Ba2PtCu (space group R3m), under biaxial strain of -2.25% in the (0001) plane
functional: DFT-r2SCAN
strain normal to the (0001) plane: 1.068 %

SiP2O6F2 (space group P-3), under biaxial strain of -0.75% in the (0001) plane
functional: HSE06+D3
strain normal to the (0001) plane: 1.055 %

Nb4InGaC2 (space group P-6m2), -0.8% biaxial strain in the (0001) plane
functional: DFT-r2SCAN
strain normal to the (0001) plane: 0.708 %

Fe3Ir (space group P63/mmc), under biaxial strain of +1.5% in the (0001) plane
functional: DFT-r2SCAN
strain normal to the (0001) plane: -0.820 %

PtSSe (space group P3m1), under biaxial strain of +1.5% in the (0001) plane
functional: r2SCAN+rVV10
strain normal to the (0001) plane: -3.361 %

SrLaPt2P2 (space group P-3m1), under biaxial strain of +1% in the (0001) plane
functional: DFT-r2SCAN
strain normal to the (0001) plane: -0.704 %

CuGa4MnSe8 (space group R3m), +1.5% biaxial strain in the (0001) plane
functional: DFT-PBEsol
strain normal to the (0001) plane: -1.003 %

D019 Fe3Ga (space group P63/mmc), +3% biaxial strain in the (0001) plane
functional: DFT-PBEsol
strain normal to the (0001) plane: -1.958 %

Bi3SbS2Te4 (space group R3m), under biaxial strain of -1.2% in the (0001) plane
functional: HSE06+D3
strain normal to the (0001) plane: 1.216 %

Ga3Al4P6As (space group R3m), under biaxial strain of +3.6% in the (0001) plane
functional: DFT-HSE06
strain normal to the (0001) plane: -1.453 %

Ta2GaC MAX phase (space group P63/mmc), under biaxial strain of -2% in the (0001) plane
functional: DFT-r2SCAN
strain normal to the (0001) plane: 1.835 %

Au5Sn (space group R32), -1.5% biaxial strain in the (0001) plane
functional: DFT-r2SCAN
strain normal to the (0001) plane: 1.782 %

Co3Pt2 (space group P-3m1), under biaxial strain of +1.5% in the (0001) plane
functional: DFT-PBEsol
strain normal to the (0001) plane: -1.114 %

Zr2Ti5C3N4 (space group R3m), under biaxial strain of +1.2% in the (0001) plane
functional: DFT-r2SCAN
strain normal to the (0001) plane: -0.695 %

B2PAs (space group P3m1), +1.2% biaxial strain in the (0001) plane
functional: DFT-PBEsol
strain normal to the (0001) plane: -0.156 %

Pb5CdSeTe5 (space group P3m1), under biaxial strain of -1.6% in the (0001) plane
functional: DFT-HSE06
strain normal to the (0001) plane: 1.403 %

Cs2NaMnH6 (space group P-3m1), under biaxial strain of -1.5% in the (0001) plane
functional: DFT-PBEsol
strain normal to the (0001) plane: -0.029 %

BaCu4P2 (space group R-3m), -1% biaxial strain in the (0001) plane
functional: DFT-r2SCAN
strain normal to the (0001) plane: 0.627 %

MgZn5Se2Te4 (space group P3m1), under biaxial strain of -2.4% in the (0001) plane
functional: DFT-HSE06
strain normal to the (0001) plane: 1.453 %

Fe5Co2Ni (space group R3m), under biaxial strain of +1.2% in the (0001) plane
functional: DFT-r2SCAN
strain normal to the (0001) plane: -0.631 %

Ba2PdNiSb2 (space group P-6m2), +1.2% biaxial strain in the (0001) plane
functional: DFT-PBEsol
strain normal to the (0001) plane: -0.975 %

Y2Ru3Cu (space group R-3m), under biaxial strain of +3.6% in the (0001) plane
functional: DFT-r2SCAN
strain normal to the (0001) plane: -3.245 %

Ni3In2Se2 (space group R-3m), -1% biaxial strain in the (0001) plane
functional: DFT-r2SCAN
strain normal to the (0001) plane: 0.817 %

InGeP (space group P3m1), under biaxial strain of -0.75% in the (0001) plane
functional: DFT-HSE06
strain normal to the (0001) plane: 0.374 %